crystal; method; remark; result
P migration in bulk fcc Cu; r2SCAN; this method missed its lab check; activation enthalpy of diffusion, including any defect formation enthalpy 1.50 eV
N diffusion along the Σ3 (111)[1-10] symmetric tilt grain boundary in fcc Rh; PBEsol; the same calculation in r2SCAN missed its lab check; "total activation energy for diffusion along [1-10] 1.24 eV; total activation energy for diffusion along [11-2] 1.24 eV; activation energy in the easiest direction minus the bulk value -0.16 eV; Q_gb,min − Q_bulk + E_seg -0.16 eV"
N migration along the hcp Ru (11-21)[1-100] symmetric tilt GB; RPBE; the same calculation in r2SCAN missed its lab check; "total activation energy for diffusion along [1-100] 0.83 eV; total activation energy for diffusion along [11-2-6] 0.83 eV; activation energy in the easiest direction minus the bulk value -0.05 eV; Q_gb,min − Q_bulk + E_seg -0.57 eV"
volume self-diffusion in iridium; rev-vdW-DF2; the same calculation in r2SCAN missed its lab check; activation enthalpy of diffusion, including any defect formation enthalpy 4.38 eV
F migration in bulk fcc Al; PBEsol; the same calculation in r2SCAN missed its lab check; activation enthalpy of diffusion, including any defect formation enthalpy 0.64 eV